Simulation summary

V4MoRu (P4/mmm, no. 123) by r²SCAN => R(450 nm) 61 %, R(550 nm) 61 %, R(633 nm) 60 %, R(650 nm) 60 %
Ca5CuZn4 (P4/mmm) by r²SCAN => R(450 nm) 52 %, R(550 nm) 48 %, R(633 nm) 50 %, R(650 nm) 56 %
Ca5Cu2Cd (I4/mcm) by r²SCAN => R(450 nm) 66 %, R(550 nm) 71 %, R(633 nm) 73 %, R(650 nm) 73 %
LuAlB4 (Cmmm, no. 65) by r²SCAN => R(450 nm) 45 %, R(550 nm) 45 %, R(633 nm) 51 %, R(650 nm) 52 %